Computed values

## unsupported 2-cation-layer (111) slab cleaved from ferroelectric o-HfO2 (Pca21), uncapped film with its in-plane lattice relaxed, polar direction c, areas of the unrelaxed cut, sides named by that cut's polarization
r²SCAN+rVV10 results
remark: not checked against measurements; the film left that phase as it relaxed, and what it became depends on the search
mean bond length in cation layer 1 (counted from the polarization's positive face): 2.124 Å
mean bond length in cation layer 2 (counted from the polarization's positive face): 2.125 Å

## unsupported 2-cation-layer (001) slab cleaved from ferroelectric o-ZrO2 (Pca21), uncapped clean surfaces, c-axis polar, sides named for the polarization inherited from the bulk on cutting
r²SCAN+rVV10 results
remark: not checked against measurements; the film left that phase as it relaxed, and what it became depends on the search
mean bond length in cation layer 1 (counted from the polarization's positive face): 2.039 Å
mean bond length in cation layer 2 (counted from the polarization's positive face): 2.039 Å